Compound	Space group	Case	Method	Remark	Result
Fe1 Mo1 Ni1 Pt1	-	film with its surfaces parallel to the (100) planes, about 7 Å thick	PBEsol+DMFT	-	maximum dynamically screened moment of a d shell in the paramagnetic state 2.441 μB; largest instantaneous d-shell moment m_inst 2.708 μB
Fe2Si	P-3m1	In substituting for Si, 1 in 12	PBEsol+DMFT	-	maximum dynamically screened moment of a d shell in the paramagnetic state 2.322 μB; largest instantaneous d-shell moment m_inst 2.591 μB
TiMnRhSn	F-43m	Fe substituting for Mn, 1 in 8	PBEsol+DMFT	doubtful: the result may owe much to the strain of another method's geometry	maximum dynamically screened moment of a d shell in the paramagnetic state 2.850 μB; largest instantaneous d-shell moment m_inst 3.168 μB
Y2CoAl	P4/mmm	-	PBEsol+DMFT	-	maximum dynamically screened moment of a d shell in the paramagnetic state 0.740 μB; largest instantaneous d-shell moment m_inst 1.598 μB; quasiparticle mass enhancement factor m*/mb 2.401